Simulation summary

r²SCAN run on orthorhombic YbNiC2 (Amm2) finished: fractional change in magnetic moment per fractional change in volume = -0.91, bulk modulus (K) = 130 GPa
r²SCAN run on NbNiRu (Amm2) finished: fractional change in magnetic moment per fractional change in volume = 13.2, bulk modulus (K) = 243 GPa
r2SCAN+rVV10 run on rhombohedral VW4Se10 (R3m) finished: fractional change in magnetic moment per fractional change in volume = 0.57, bulk modulus (K) = 36.5 GPa
r²SCAN run on monoclinic CoPt (C2/m) finished: fractional change in magnetic moment per fractional change in volume = 0.32, bulk modulus (K) = 220 GPa